Calculated properties

r2SCAN+rVV10 gives the reaction [C2H3O2]* + Mo(CO)6 → [C2H3O2]Mo(CO)5* + CO at a full inhibitor layer of acetic acid (bound by AcOH → C2H3O2* + ½ H2; 5.6 per nm²), less one molecule per cell, on clean TiN(100) (1.78 nm² cell) a length of the reacting Mo–O bond in the transition-state structure of 3.12 angstrom and a length of the reacting Mo–C bond in the transition-state structure of 3.93 angstrom.